First-principles data

## GaMe3 adsorbed on fluorinated monoclinic ZrO2(-111), with 18.0 F per nm², molecular adsorbate, areal density 0.75 nm⁻²
RPBE-D3//r²SCAN+rVV10 results
remark: not checked against measurements; the surface is metastable, as it has a lower form; a bond of the surface opens
adsorption energy E_ads (negative = exothermic): -0.90 eV

## CH3OH/Ru(0001) with 1.3 EtCp nm⁻² preadsorbed, in-plane cell area 1.59 nm²
rev-vdW-DF2 results
remark: this method missed its lab check on clean surfaces
E_ads (negative if bound): -0.65 eV